[DFT-r2SCAN] Li2PdS in F-43m, cubic: magnetization M = 0.00 μB/atom
[DFT-r2SCAN] Y5Pt7Se2 in I4/mmm, tetragonal: magnetization M = 0.00 μB/atom
[DFT-r2SCAN] Au2Zr6N5 in R-3m, rhombohedral: magnetization M = 0.00 μB/atom
[DFT-r2SCAN] Sr3P2O in R-3c, rhombohedral: magnetization M = 0.00 μB/atom
[r2SCAN+rVV10] Pb21V7O27(PO4)7Te in R3, rhombohedral: magnetization M = 0.00 μB/atom
[DFT-HSE06] CaMgPI in P-3m1: magnetization M = 0.00 μB/atom
[DFT-r2SCAN] NaSiSe2 in P2/c, monoclinic: magnetization M = 0.00 μB/atom
[DFT-r2SCAN] Co2RuAl2Te in P4/nmm: magnetization M = 0.00 μB/atom